Calculated properties

Compound	System	Theory	Remark	Mean Born effective charge on Sc atoms [e]	Mean Born effective charge on Hf atoms [e]	Mean Born effective charge on Mo atoms [e]	Mean Born effective charge on O atoms [e]
Sc+Mo co-substituted HfO2 with the tetragonal P42/nmc structure (cation-site fractions: 12.5% Sc, 6.25% Mo)	zero external stress, random alloy modelled by one Hf26Sc4Mo2O64 SQS	r2SCAN+rVV10	the tetragonal cell is distorted, and is tetragonal only on average	4.04	5.31	6.12	-2.60